- La₃Mg₄Sb₅O₂₁ [No. 1]: r²SCAN+U volume 13 Å³/atom
- Cu₂Be₂GeO₅ [No. 9]: r²SCAN volume 10 Å³/atom
- Zr3TiN5 [Cmcm]: r²SCAN density 6.23 g/cm³, cohesive energy 6.89 eV/atom, states at Fermi level 0.168 per eV per atom
- Bi₂PdHfSe₆ [No. 14]: r²SCAN+rVV10 net magnetic moment 0.0 μB/atom
- Ti₂RuO [No. 63]: r²SCAN volume 12 Å³/atom
- FeAlB [No. 63], double counting: fixed, bands: pbesol, kelvin: 600: PBEsol+DMFT at 600 K with a fixed double counting, paramagnetic paramagnet's gap by DMFT 0.0 eV, mass enhancement by DMFT 2.35, electronic heat capacity coefficient γ by DMFT, per formula unit 19.6 mJ/(mol K²), paramagnet's largest lasting local moment along one axis by DMFT 0.79 μB, largest instantaneous local moment along one axis by DMFT 1.80 μB
- Mn₂Ga₂Sn₃Si₂ [No. 139]: GGA-PBEsol net magnetic moment 0.0 μB/atom
- chalcopyrite zinc tin arsenide (211) surface: r²SCAN+rVV10 surface energy 0.8 J/m2